Simulation summary

Task: estimate the ωB97X-D3(BJ) result for the gas-phase abstraction Cu(Me-amd) + Cl → Cu(CH3NC(CH3)NCH2) + HCl (Me-amd: N,N'-dimethylacetamidinate).
Answer: Hirshfeld charge on the Cu in the first product 0.34 e, Cl-H distance (new bond in the second product) 1.28 Å, Cl-H Mayer bond order (new bond in the second product) 0.99 and Hirshfeld charge on the Cl in the second product -0.13 e